Formula, Case, Theory, Remark, Result
a-SiO2 (4.1 OH/nm²), "reaction O-H* + SiH(NMe2)3 → O-SiH(NMe2)2* + HNMe2 (SiH(NMe2)3 = tris(dimethylamino)silane), 1.45 nm² cell, gas at 10 Pa", transition-state theory on ωB97M-V//r2SCAN+rVV10, r2SCAN+rVV10 missed its lab check on sticking probabilities; one patch of a glass that a learned potential made; the slab has a lower form, Arrhenius activation energy of the reaction from the adsorbed state (250 °C) 0.63 eV; log10 of the rate constant of the reaction from the adsorbed state in s⁻¹ (250 °C) 6.3; log10 of the reverse rate constant in s⁻¹ (250 °C) 3.2; log10 of the reaction probability per collision (250 °C) -2.6
hydroxylated m-ZrO2(-111) with 4.5 bridging OH/nm², "reaction O-H* + Hf(NMe2)4 → O-Hf(NMe2)3* + HNMe2 (Hf(NMe2)4 = tetrakis(dimethylamido)hafnium), 1.33 nm² cell, gas at 10 Pa", transition-state theory on HSE06-D3(BJ)//r2SCAN+rVV10, r2SCAN+rVV10 missed its lab check on sticking probabilities; includes a rearrangement of the surface, Arrhenius activation energy of the reaction from the adsorbed state (250 °C) 0.41 eV; log10 of the rate constant of the reaction from the adsorbed state in s⁻¹ (250 °C) 9.3
bare Cu(111) surface, "reaction RuO4 → RuO3* + O* at a full inhibitor layer of 2,2,6,6-tetramethyl-3,5-heptanedione (enol) (bound by Hthd → C11H19O2* + ½ H2; 1.3 per nm²), 1.48 nm² cell, gas at 10 Pa", transition-state theory on optB88-vdW//r2SCAN+rVV10, "not checked against measurements; from a constrained structure, not a true saddle; the inhibitors move aside, over an unknown barrier; with estimated vibrations", "Arrhenius activation energy of the reaction from the adsorbed state (250 °C) 0.60 eV; log10 of the rate constant of the reaction from the adsorbed state in s⁻¹ (250 °C) 7.4; log10 of the reverse rate constant in s⁻¹ (250 °C) 12.9; log10 of the forward rate per site in s⁻¹, ignoring the reverse reaction (250 °C) 4.3"
"OH- and NH-terminated β-Si3N4(0001) (6.0 OH/nm², 6.0 NH/nm²)", "reaction O-H* + Ru(acac)3 → O-Ru(acac)2* + Hacac (Ru(acac)3 = tris(acetylacetonato)ruthenium), 1.50 nm² cell, gas at 10 Pa", transition-state theory on HSE06-D3(BJ)//r2SCAN+rVV10, "r2SCAN+rVV10 missed its lab check on sticking probabilities; a lower, reacted state exists; the saddle covers only part of the step; the slab has a lower form", Arrhenius activation energy of the reaction from the adsorbed state (250 °C) 1.12 eV; log10 of the rate constant of the reaction from the adsorbed state in s⁻¹ (250 °C) 1.2; log10 of the reverse rate constant in s⁻¹ (250 °C) 3.7; log10 of the reaction probability per collision (250 °C) -9.7
bare W(110) surface, "reaction Mo(NtBu)2(NMe2)2 → Mo(NtBu)2(NMe2)* + NMe2* (Mo(NtBu)2(NMe2)2 = bis(tert-butylimido)bis(dimethylamido)molybdenum) at a full inhibitor layer of butanethiol (bound by BuSH → C4H9* + S* + ½ H2; 2.7 per nm²), 1.48 nm² cell, gas at 10 Pa", transition-state theory on r2SCAN+rVV10, "not checked against measurements; an unconfirmed saddle; the inhibitors move aside, over an unknown barrier; with estimated vibrations", "Arrhenius activation energy of the reaction from the adsorbed state (250 °C) 1.63 eV; log10 of the prefactor of the reaction from the adsorbed state in s⁻¹ (250 °C) 9.3; log10 of the rate constant of the reaction from the adsorbed state in s⁻¹ (250 °C) -6.4; log10 of the reverse rate constant in s⁻¹ (250 °C) 4.9; log10 of the forward rate per site in s⁻¹, ignoring the reverse reaction (250 °C) -14.6"
a-Al2O3 (7.2 OH/nm²), "reaction Mo(CO)6 → Mo(CO)5* + CO at a full inhibitor layer of 2,2,6,6-tetramethyl-3,5-heptanedione (enol) (bound by Hthd + OH* → C11H19O2* + H2O; 1.8 per nm²), less one molecule per cell,, 1.11 nm² cell, gas at 10 Pa", transition-state theory on HSE06-D3(BJ)//r2SCAN+rVV10, not checked against measurements; one patch of a glass that a learned potential made; the slab has a lower form; with estimated vibrations, Arrhenius activation energy of the reaction from the adsorbed state (250 °C) 1.21 eV; log10 of the rate constant of the reaction from the adsorbed state in s⁻¹ (250 °C) 0.1; log10 of the reverse rate constant in s⁻¹ (250 °C) 5.6; log10 of the reaction probability per collision (250 °C) -9.9
bare Mo(110) surface, "reaction Ru(EtCp)2 → C14H17Ru* + H* (by C-H scission; Ru(EtCp)2 = bis(ethylcyclopentadienyl)ruthenium) at a full inhibitor layer of trimethoxy(propyl)silane (bound by Si(nPr)(OMe)3 → SiC5H13O2* + CH2O* + ½ H2; 2.0 per nm²), less one molecule per cell,, 1.54 nm² cell, gas at 10 Pa", transition-state theory on optB88-vdW//r2SCAN+rVV10, not checked against measurements; with estimated vibrations, Arrhenius activation energy of the reaction from the adsorbed state (250 °C) 0.09 eV; log10 of the rate constant of the reaction from the adsorbed state in s⁻¹ (250 °C) 12.2; log10 of the reverse rate constant in s⁻¹ (250 °C) 2.2; log10 of the reaction probability per collision (250 °C) 0.0
0.25 ML O(hcp)/Ru(0001) in the (2×2) phase, "reaction BuSH → SBu* + H* (by S-H scission, on the surface's metal atoms; BuSH = butanethiol), 1.01 nm² cell, gas at 10 Pa", transition-state theory on rev-vdW-DF2//r2SCAN+rVV10, this method missed its lab check on sticking probabilities; with estimated vibrations, Arrhenius activation energy of the reaction from the adsorbed state (250 °C) 0.44 eV; log10 of the rate constant of the reaction from the adsorbed state in s⁻¹ (250 °C) 8.9; log10 of the reverse rate constant in s⁻¹ (250 °C) 2.8; log10 of the reaction probability per collision (250 °C) 0.0
bare amorphous HfO2, "reaction [C6H7N]* + MoCl5 → [C6H7N]·MoCl5 at a full inhibitor layer of aniline (bound by aniline → C6H6N* + H*; 1.7 per nm²), 1.19 nm² cell, gas at 10 Pa", transition-state theory on rev-vdW-DF2//r2SCAN+rVV10, not checked against measurements; one patch of a glass that a learned potential made; with estimated vibrations, Arrhenius activation energy of the reaction from the adsorbed state (400 °C) 1.67 eV; log10 of the rate constant of the reaction from the adsorbed state in s⁻¹ (400 °C) 0.7; log10 of the reaction probability per collision (400 °C) -5.1
pristine TiN(100), "reaction [C4H9S]* + MoCl5 → Cl* + [C4H9S]MoCl4* at a full inhibitor layer of butanethiol (bound by BuSH → C4H9S* + ½ H2; 5.6 per nm²), 1.78 nm² cell, gas at 10 Pa", transition-state theory on optB88-vdW//r2SCAN+rVV10, "not checked against measurements; from a constrained structure, not a true saddle; the adsorbed precursor is ionized, so this holds only at about one per cell; the reference layer relaxed to a lower form; the top may be a constrained point on the way into the layer; with estimated vibrations", "Arrhenius activation energy of the reaction from the adsorbed state (400 °C) 2.20 eV; log10 of the rate constant of the reaction from the adsorbed state in s⁻¹ (400 °C) -5.2; log10 of the forward rate per site in s⁻¹, ignoring the reverse reaction (400 °C) -11.8"